DFT results

r2SCAN gives O vacancy near the amorphous SiO₂/amorphous InGaZnO₄ interface (model 2) (0.5 Å into the a-InGaZnO₄ from interface 2) (remark: one site in one model; shallow levels aren't counted; the defect moves or rebonds away from this site; a lower structure may be missing) a q for E_VBM ≤ EF ≤ E_CBM in a-InGaZnO₄ of 2 e.
r2SCAN predicts that near-interface W_Ga in an a-Al₂O₃/a-InGaZnO₄ stack (2.4 Å into the a-InGaZnO₄ from interface 1) (remark: one site in one model; shallow levels aren't counted) has a q for E_VBM ≤ EF ≤ E_CBM in a-InGaZnO₄ of 3 e.